First-principles data

When a surface Hf atom (bonded to 6 O, and to O of the adsorbate; 1.1 Å below the adsorbate-free surface's top heavy atom) beside intact adsorbed acetic acid on OH-terminated m-HfO2(001) (7.6 bridging OH nm⁻²) (coverage 0.95 per nm²) is calculated with HSE06 ΔSCF on r2SCAN+rVV10 geometries (remark: its lab check passed, but had no case like this; at best metastable, as a reacted form is lower; less sure for a transition metal in a compound), the Hf 4f7/2 CLS relative to the substrate component is 0.07 eV.